{"formula": "W2AuSe4", "sg": "Fd-3m", "xc": "WC", "electronic DOS in a window of about ±0.4 eV centered on the Fermi energy [states/eV per atom]": 1.046}
{"formula": "Li2CaAg2As2", "sg": "R-3m", "case": "+1.5% uniaxial strain along [0001]", "xc": "mBEEF", "atomic volume [Å³ per atom]": 19.0}